r²SCAN run on SrMg3In in P21/m finished: nearest neighbours (Mg–In) = 2.92 Å, nearest neighbours (Sr–In) = 3.42 Å
r²SCAN run on Co2ZrHf2 in P4/mbm finished: states at the Fermi level = 1.09 per eV per atom
r2SCAN+rVV10 run on C12H8O2 in P21/c finished: nearest neighbours (C–H) = 1.08 Å, nearest neighbours (C–O) = 1.24 Å, nearest neighbours (C–C) = 1.35 Å
r²SCAN run on Zn2AuSr2 in Amm2 finished: unscreened plasma energy of free electrons = 4.70 eV, least unscreened plasma energy over polarisations = 4.62 eV, lowest plasmon = 9.61 eV, plasmonic quality −ε1/ε2 at 633 nm = 0.92, sunlight absorbed by an opaque piece = 34 %, daylight through a 10 nm film = 47 %
r2SCAN+rVV10 run on C10H14N2O6S2 in P2_1/c finished: electrons per atom (filled shells, N 2p) = 4.2, band centre from the valence band top (filled shells, N 2p) = -7.58 eV, electrons per atom (filled shells, S 3p) = 1.5, band centre from the valence band top (filled shells, S 3p) = -6.97 eV
r²SCAN run on Am2ON in R-3m finished: volume = 15.9 Å³/atom
r2SCAN shifted to the HSE06 gap run on Cs2I4O11 in P6_3 finished: onset of direct absorption at 1 per μm = 4.27 eV, calculated onset above band gap = 0.05 eV, onset of direct absorption at 10 per μm = 4.78 eV, direct absorption at 589 nm = 0.00 per μm, efficiency of an ideal solar cell 0.5 μm thick by direct absorption = 0.0 %
r²SCAN run on GaCo8Fe4Si3 in R-3m finished: bulk modulus = 228 GPa
r²SCAN run on Zn5Co3 in Cmmm finished: elastic constant (C11) = 171 GPa, elastic constant (C12) = 120 GPa, elastic constant (C13) = 120 GPa, elastic constant (C22) = 167 GPa, elastic constant (C23) = 117 GPa, elastic constant (C33) = 171 GPa
HSE06 run on MnRb2SiS4 in Fddd finished: calculated band gap = 4.05 eV
r2SCAN+rVV10 run on YLa3Se4 in Cmmm finished: permittivity at 633 nm (ε1) = -2.1, permittivity at 633 nm (ε2) = 2.8
r²SCAN run on In2La6O in Fm-3m finished: states at the Fermi level per eV per atom of its element (La 5d) = 0.88, states at the Fermi level per eV per atom of its element (La 4f) = 0.11, states at the Fermi level per eV per atom of its element (In 5s) = 0.010, states at the Fermi level per eV per atom of its element (In 5p) = 0.21, states at the Fermi level per eV per atom of its element (O 2p) = 0.099